First-principles data

When the (100) surface of InGaAl2N4 [I-4] (6.8 Å film) is calculated with DFT-LDA, the surface energy is 2.8 J/m2.
We ran TASK on Ti4NiPt3Si4 [P-43m] and found that its reciprocal of the direction-averaged inverse hole effective mass is 0.722 m₀.
We ran rev-vdW-DF2 on a two-dimensional (2D) nanosheet of Ge$_{2}$SSe [Pmc2$_{1}$] (3 layers) (remark: doubtful) and found that its EA is 3.7 eV.
When the (11$\bar{2}$0) facet of ZnCdSe$_{2}$ [P3m1] (8.3 Å film) is calculated with PET-MAD-S 1.6 (machine-learned potential), the surface energy is 0.3 J/m2.
We ran PET-OMat-S (machine-learned potential) on a Zn substitutional on Mn (Zn$_\text{Mn}$) in Ni$_{2}$MnMg$_{3}$ [Fd$\bar{3}$m] (1 in 4) and found that its substitution energy is -0.4 eV.
We ran DFT (PBE) on a Si substitutional on Ga (Si$_\text{Ga}$) (site 2 of 3) in Al$_{2}$Ga$_{3}$InP$_{6}$ [P3m1] (16.7% Si) (remark: doubtful) and found that its total magnetic moment per cell is 0.127 Bohr magnetons and its highest spin magnetic moment among all atomic sites is 0.019 Bohr magnetons.
We ran PBE0@PBE on disodium metasilicate (Na$_{2}$SiO$_{3}$) [Cmc2$_{1}$] and found that its calculated band gap E$_{g}$ is 6.5 eV.
We ran DFT (PBEsol) on the (010) facet of Al$_{3}$Ga$_{2}$P$_{4}$As [Cm] (7.8 Å film) and found that its EA is 4.4 eV.
When the (111) facet of MnCo$_{3}$ [Pm$\bar{3}$m] (3.9 Å film) is calculated with DFT (PBEsol) (remark: doubtful), the DOS within ~0.2 eV of E$_{F}$ is 2.154 states/eV per atom.
We ran DFT (PBEsol) on a neutral Ga vacancy (next to 4 P) in In3Ga2P3As2 [Imm2] (30-atom cell, from the pure elements) (remark: doubtful: it includes the strain energy of another functional's geometry) and found that its formation energy E$_{f}$ is 3.8 eV.
We ran r2SCAN meta-GGA on a neutral native In interstitial (In$_\text{i}$) in hexagonal indium(III) nitride (36-atom cell, In-rich) and found that its formation energy E$_{f}$ is 6.3 eV.
When a neutral Hf-on-Ge antisite in HfGeO4 [I41/a] (24-atom cell, from the pure elements) is calculated with PET-OMat-S (machine-learned potential), the formation energy E$_{f}$ is -5.0 eV.
We ran MACE-MPA-0+D3(BJ) (machine-learned potential) on Ag substituting for Cd in Be3CdO4 [Pm] (1 in 4) and found that its substitution energy is 1.9 eV.
We ran LDA (VWN) on SnTiS$_{2}$Se$_{2}$ [P2/m] and found that its DOS(E$_{F}$) is 0.280 states/eV per atom.
We ran DFT-LDA on Al$_{4}$CuCdO$_{8}$ [F$\bar{4}$3m] (remark: doubtful: it includes the strain energy of another functional's geometry) and found that its CuAl$_{2}$O$_{4}$–CdAl$_{2}$O$_{4}$ mixing energy (I41/amd endmembers as reference) is 21.48 meV atom⁻¹.
When Ru substituting for Ti in a sheet of Ti2Cl3Br3 (1 in 8) is calculated with RPBE, the calculated electronic gap between occupied and empty levels is 0.000 eV.